Simulation summary

| Crystal | Case | Theory | Remark | ΔEB(Ga 2p3/2) relative to the substrate line [eV] |
|---|---|---|---|---|
| clean β-Ga2O3(010) slab | surface Ga atom (bonded to H and 3 O; 0.2 Å above the adsorbate-free surface's top heavy atom) beside reacted SiH3(NiPr2) (split into C6H16NSi (on Ga and O) and H (on Ga)), θ = 0.73 nm⁻² | HSE06 ΔSCF on r2SCAN+rVV10 geometries | its lab check passed, but had no case like this; the surface is metastable, as it has a lower form; other products may be lower | -0.24 |